Calculated properties

| formula | symmetry | case | theory | remark | result |
|---|---|---|---|---|---|
| (Sc_Mg)_1(Li_Mg)_1 in rock-salt MgO, 16-f.u. cell | - | lowest arrangement found, stress-free, space group I4/mmm, pseudocubic axes a ≤ b ≤ c | r2SCAN+rVV10 | this method missed its lab check | frequency of the soft mode polarized along a 358 cm-1; soft TO mode frequency for E ∥ b 358 cm-1; soft-mode frequency along the c axis 350 cm-1; relative contribution of the soft mode to the lattice dielectric constant along a 0.15; Δε_soft/ε_ion along b 0.15; fractional soft-mode contribution to ε_ion along c 0.29 |
| amorphous oxide of In and Ga in the atomic ratio 3:1 | - | O atom (bonded to 1 In and 2 Ga; 2.91 Å from the defect) at an O vacancy holding one H (charge -1; as H on metal; the missing O was bonded to 2 In and 2 Ga; nearest metals Ga at 1.8 Å, In at 2.3 Å, In at 2.6 Å, Ga at 3.4 Å and Ga at 3.5 Å) | r2SCAN | not checked against measurements; a learned potential made the glass; the structure isn't a minimum in HSE06; it may ionize in a larger cell; metals trap two of the electrons, and in HSE06 such forms are almost never as stable as charge +1; includes a lasting rearrangement of the glass; without the cell's charged background, about 0.2 eV higher per unit of positive charge; with the core hole its sign may differ | initial-state O 1s core-level shift (CLS) from the mean O binding energy in the defect-free film 0.02 eV; O 1s BE shift (initial state only, same atom, defective minus pristine) -0.08 eV |
| amorphous In-Ga-Zn-O (In:Ga:Zn = 1:1:4) | - | O atom (of those within 4 Å) whose 1s level changes most at an O vacancy (charge +2) | r2SCAN with half a core hole | such values missed their lab check; a learned potential made the glass; some sites include a lasting rearrangement of the glass | O K-edge onset for O bonded to 4 Zn (σ = 0.25 Mb, 1 eV broadening, calibrated to expt. ZnO peak, avg. of 4 sites) 531.62 eV; E_centroid (O K-edge XAS, 528–548 eV, 1 eV broadening, calibrated to expt. ZnO peak, avg. of 24 sites) 538.66 eV; O K-edge XANES centroid energy (min. of 24 sites, range 528–548 eV, broadening 1 eV, calibrated to the expt. ZnO peak) 537.80 eV; center of gravity of the O K-edge absorption spectrum between 528 and 548 eV (broadened by 1 eV, calibrated against the measured peak of ZnO, highest of 24 sites) 539.13 eV; 1-sigma spread of the intensity-weighted mean energy of the O K-edge absorption over 24 sites 0.29 eV; spectral centroid E_c of the O K-edge absorption over 528–548 eV at 1 eV broadening, calibrated using the measured ZnO peak and averaged over the 4 sites with 1 Ga + 3 Zn coordination 538.77 eV |
| isolated Cu adatom at the A-type step (square microfacet) of Ag(111) | - | - | transition-state theory on r2SCAN+rVV10 | this method missed its lab check on barriers; only a scale, as the barrier is under 3 kT | terrace diffusion hop rate per path at 100 °C 1.5e+11 s⁻¹; terrace diffusion hop rate per path at 250 °C 3.2e+11 s⁻¹; terrace diffusion hop rate per path at 400 °C 4.8e+11 s⁻¹ |
| gaseous RuCl(CO)3 | - | name: tricarbonylchlororuthenium | binary-encounter-Bethe (BEB) theory on G0W0 levels//ωB97X-D3(BJ) | not checked against measurements | maximum total electron ionization cross section σ_max 18.2 Å²; electron energy at which the ionization cross section peaks 82 eV |
| cubic AlSc | Pm-3m, No. 221 | silver diffusing by the vacancy mechanism, on Al's site, paired with a vacancy of Al, rich limits set by the pure elements or spontaneous vacancies, ignoring other compounds | PBEsol on r2SCAN geometries | the same calculation in r2SCAN missed its lab check; the whole cell distorts, so it may depend on the cell's size; an upper bound; diffusion in real samples may be far faster | E_a for diffusion, equilibrium c_v, Sc-rich 3.14 eV; E_a for diffusion, equilibrium c_v, Al-rich 4.07 eV |
| Ti solute at the bcc Mo Σ17(530)[001] STGB | - | substituting for Mo, 3.46 solute atoms per nm² | r2SCAN | the solute's site lies off the boundary plane | shortest Ti–Mo interatomic distance 2.69 angstrom; closest Ti-Ti approach 3.15 angstrom; q_Bader(Ti solute) 1.19 e; normal expansion relative to the clean grain boundary 0.00 angstrom |
| CuAl2 | I4/mcm | Mn on Cu's site, θ phase structure, 96-site supercell | r2SCAN | leaves out electrons at density maxima between the atoms | partial charge on manganese from Bader analysis -1.84 e |
| 4H-CSi | - | aluminum–aluminum defect pair (Al_Si–Al_Si), in its lowest form at each charge | HSE06 | not checked against measurements | ΔE^f (q = -1, E_F = E_v, hydrostatic, ΔV/V_0 = -1.5%) 161 meV; ΔE^f (q = -1, E_F = E_v, hydrostatic, ΔV/V_0 = +1.5%) -159 meV; formation enthalpy change of the defect in charge state -1 with -2% equibiaxial strain in the (001) plane, Fermi energy at the valence-band edge 208 meV; formation enthalpy change of the defect in charge state -1 with +2% equibiaxial strain in the (001) plane, Fermi energy at the valence-band edge -410 meV; E_form(ε = -1%) − E_form(ε = 0), uniaxial σ ∥ [100], q = -1, E_F = E_V, lowest-energy orientation -81 meV; E_form(ε = +1%) − E_form(ε = 0), uniaxial σ ∥ [100], q = -1, E_F = E_V, lowest-energy orientation -135 meV |
| hydroxylated wz-ZnO(0001) (5.6 μ-OH nm⁻²) | - | Cl atom (bonded to Cl, and to O of the surface) of intact adsorbed Cl2, coverage 0.92 per nm² | r2SCAN ΔSCF on r2SCAN+rVV10 geometries | its lab check passed, but had no case like this; the slab has an unscreened polarization field; partly dissociated, with a bond stretched by over 18%; the slab's own field lowers the top's lines by roughly 0.2 eV against the substrate's; at best metastable, as a reacted form is lower; a bond of the surface opens; less sure, as electrons probably drifted into a level that the hole pulls down | Cl 2p3/2 BE (vs. E_vac of the adsorbate-free surface, one-point calibration to experiment) 203.59 eV |
| single Re atom adsorbed on Cu(111) | - | - | RPBE | the same calculation in r2SCAN+rVV10 missed its lab check on barriers | adatom migration barrier for hopping in the most favorable direction 0.017 eV |
| Pca21-phase ZrO2 doped with 3.12% La and 3.12% Sc (cation-site basis) and containing 1.56% compensating O vacancies (O-site basis) | - | stress-free, one quasi-random Zr30LaScO63 cell, single domain, axis 1 the long one and 3 along the polarization as counted from fluorite | HSE06 | not checked against measurements | C44 84 GPa; C55 74 GPa; C66 108 GPa |
| gaseous Se(NH2)(NEt2) | - | name: amido(diethylamido)selenium | binary-encounter-Bethe (BEB) theory on Hartree-Fock orbitals with an ωB97M-V threshold | not checked against measurements | total electron impact ionisation cross-section at 70 eV 19.2 Å²; total electron impact ionisation cross-section at 100 eV 18.6 Å²; total electron impact ionisation cross-section at 200 eV 14.7 Å²; total electron impact ionisation cross-section at 500 eV 8.56 Å²; total electron impact ionisation cross-section at 1000 eV 5.18 Å² |
| reaction H2O* + F* → HF* + OH* on Ru(0001) precovered with 11.8 F per nm² | - | 1.02 nm² cell | harmonic transition-state theory on RPBE//rev-vdW-DF2 | an adsorbed state may be short-lived | base-10 logarithm of the per-site reverse rate constant in s⁻¹ at 300 °C and unit coverages 8.7 |
| amorphous InGaZnO4 with 6.9 OH per nm² | - | surface Ga atom (bonded to 3 O, and to N of the adsorbate; 1.3 Å below the adsorbate-free surface's top heavy atom) beside the adsorbed product of the step O-Sn(iPr)(NMe2)2* + H2O → O-Sn(iPr)(NMe2)(OH)* + HNMe2 (earlier: Sn(iPr)(NMe2)3 binds at O-H and loses NMe2 as HNMe2), coverage 0.86 per nm² | HSE06 ΔSCF on r2SCAN+rVV10 geometries | its lab check passed, but had no case like this; one small patch, and a learned potential made the glass; the surface is metastable, as it has a lower form; the product may have lower forms | ΔBE(Ga 2p3/2) vs. the substrate peak 0.44 eV |
| bare WC(0001), ending in W | - | ordered monolayer of the amine C10H6F17N (R-NH2 → RNH2*, R = 1H,1H,2H,2H-perfluorodecyl), 2.73 molecules per nm², 1 per cell | BEEF-vdW on rev-vdW-DF2 geometries | not checked against measurements | monolayer formation energy per molecule from the uncoated substrate and the vapor (negative values favorable) -1.68 eV; Φ_bare 5.09 eV |
| SiF2I(a) → SiF2(a) + I(a) on CoSi2(110)-Co/Si | - | - | r2SCAN+rVV10//rev-vdW-DF2 | the same calculation in rev-vdW-DF2 missed its lab check | E_a from the adsorbed reactant 0.02 eV |
| 2H-MoS2 | P63/mmc | Cl on S's site next to P on S's site, 2H polytype, at the measured lattice, charge 0, atom: Mo with 4 S at 2.39 to 2.40 Å, 1 P at 2.43 Å and 1 Cl at 2.46 Å, 2.4 Å from the defect | PBEsol ΔSCF on r2SCAN geometries | such values missed their lab check, which had only other elements | Mo 3d core-level shift relative to the perfect crystal -0.08 eV |
| [Hf(C9H6NO)(OH)(H2O)5]2+ cation in aqueous media | - | dodecahedral, singlet, ligand bound by 1 phenolic O and 1 ring N; ligand, in any protonation state: 8-hydroxyquinolinate | B3LYP-D4/C-PCM with 12 explicit outer waters | - | average of the Hf–O(Ar) bond lengths 2.145 angstrom; mean coordination bond length ⟨Hf–N(ring)⟩ 2.417 angstrom; average Hf–O distance to the hydroxo ligands 2.045 angstrom; d_avg(Hf–OH₂) 2.278 angstrom; H-bond count with outer waters (solute as donor) 9; no. of H-bonds accepted from outer H₂O 4 |
| hydroxylated monoclinic ZrO2 (001) facet with 7.5 μ-OH groups per nm² | - | surface Zr atom (bonded to 6 O, and to O of the adsorbate; 1.1 Å below the adsorbate-free surface's top heavy atom) beside reacted acetylacetone (enol) (split into C5H7O2 (on Zr) and H (on O)), coverage 0.93 per nm² | PBEsol ΔSCF on r2SCAN+rVV10 geometries | its lab check passed, but had no case like this; other products may be lower; less sure for a transition metal in a compound | ΔBE(Zr 3d5/2) vs. the substrate peak 0.27 eV |
| aqueous reaction Si(NHSiH3)F2-NHSiH3 + H3PO4 + H3O⁺ (Si–N cleavage, silicon nitride cluster model) | - | 3 further explicit waters, etchant at 1 mol/L, its parts already together, associative path | ωB97M-V/C-PCM//B3LYP-D4 | this method missed its lab check; ωB97M-V's Si-N barriers are far below those from measured etch rates | Δ‡G at 25 °C (greatest increase from the reactants or any preceding local minimum) 52.4 kJ/mol; log10 k (Eyring, per bond, k in s⁻¹, 25 °C, 1 M preassociated etchant) 3.6 |
| amorphous Si4O5N2 | - | reaction Si-N + HCl → Si-Cl + H-N of one molecule with one Si-N bond, at one 1.73 Å bond picked as typical, with the attacked Si bonded to 2 O and 2 N, and the leaving N to 3 Si at angles of 107° and 129° to the bond | r2SCAN on r2SCAN+rVV10 geometries | not checked against measurements; a learned potential made the glass | reactant complex energy with respect to the isolated molecule and the empty glass -0.20 eV |
| α-quartz O2Si | - | hafnium–copper defect pair (Hf_Si–Cu_i), charge +1, atom: O with 1 Si at 1.63 Å, 1 Hf at 1.97 Å and 1 Cu at 2.05 Å, 2.0 Å from the defect | r2SCAN | - | ground-state q_Bader(O) -1.44 e; change in O Bader charge relative to the perfect crystal 0.19 e |
| zinc-blende GaAs | F-43m | As on Ga's site next to interstitial H, charge 0, spin 1/2, about C3v symmetry, nucleus: Ga with 4 As at 2.45 to 2.46 Å, 6.05 Å from the atom with the most spin, mean of 6 alike | HSE06 | this charge is never the stable one; the isotropic part lacks core polarization | ⁶⁹Ga isotropic hyperfine coupling 35.3 MHz; anisotropic part (A∥ − a_iso)/2 of the ⁶⁹Ga hyperfine interaction 1.29 MHz |
| tetragonal Al3Ru2 | I4/mmm, No. 139 | anti-site disordering, long-range order parameter 0.00, where 1 is ordered and 0 random, begun with parallel moments | PBEsol | the lattice partly rebuilt itself on relaxing; a cell changed shape, which a film might not allow; relaxed without spin | theoretical density 6.66 g/cc; volume change relative to the perfect crystal with the same number of lattice sites (uncertainty at least 0.5 percentage points) 4.7 % |
| bixbyite In2O3 | - | indium–oxygen divacancy (V_In–V_O), on the In site with 6 O neighbours at a mean 2.19 Å, net spin 2 μB at charge +3 and 1 μB at charge +2 | r2SCAN | the same atoms are lower as another defect; one charge would lose its carrier to a band; from an extrapolated curve; such barriers missed their lab check, and real ones can be far lower | classical barrier for electron capture at charge state +3 (configuration-coordinate diagram) 0.45 eV; electron capture barrier from Marcus theory (initial charge state +3) 0.73 eV |
| excess carbon atom in a-Ta36Si14N50 | - | in one cell, at the most stable site, with nearby atoms Ta 2.03, Ta 2.21, Ta 2.25, Ta 2.39, Ta 2.58 Å away, without zero-point energy | RPBE on rescaled r2SCAN geometries | not checked against measurements; a most stable site has a host atom moved to another place, and a lower one may have been missed; a learned potential made the glass | ΔE_sol per atom at the most stable site, referenced to diamond -0.34 eV |
| CHCCHCC adsorbed on (110)-oriented, Al/Co-terminated CoAl after prior adsorption of 4.4 O atoms per nm² | - | 0.91 nm² cell | optB88-vdW//rev-vdW-DF2 | the same calculation in rev-vdW-DF2 missed its lab check on clean surfaces; the layer rearranges into a lower form than its reference | formation energy relative to CH4(g) and H2(g) 6.61 eV; shift in adsorption energy vs. the clean surface (positive if weaker) 0.51 eV |
| bare rutile SnO2(110) | - | etch step *OH + *OH → *O + H2O(g) (H2O forming from OH and a neighbouring OH; once the site has reacted with 2 HF), 1.29 nm² cell | HSE06-D3(BJ)//r2SCAN+rVV10 | not checked against measurements; a better way to the gas may need less; sensitive to the slab's thickness | E_des of the gaseous product 2.05 eV |
| 6-fold site of α-AlF3(01-12) | - | reaction Al(N2H4)2* + 3 F* → Al vacancy + AlF3(N2H4)2(g) at a top Al atom (originally bonded to 6 F), 1.92 nm² cell | r2SCAN+rVV10 | not checked against measurements; a state may be metastable | etch product desorption energy 5.41 eV |
| Mo(C6H6)2 adsorbed on Si-terminated tetragonal MoSi2(112) precovered with 3.6 N(CH3)2 per nm² | - | 1.65 nm² cell | r2SCAN+rVV10//rev-vdW-DF2 | the same calculation in rev-vdW-DF2 missed its lab check on clean surfaces | adsorbate binding energy (negative = attractive) -0.85 eV; shift in adsorption energy vs. the clean surface (positive if weaker) 0.27 eV |
| amorphous Ga2O3 | - | O atom (bonded to 3 Ga; 3.61 Å from the defect) at an O vacancy holding one H (charge +1; as H on metal; the missing O was bonded to 3 Ga; nearest metals Ga at 1.9 Å, Ga at 2.2 Å, Ga at 2.6 Å, Ga at 2.7 Å and Ga at 2.9 Å) | HSE06 on r2SCAN geometries | such values missed their lab check; a learned potential made the glass | C_Q(¹⁷O) 4.89 MHz |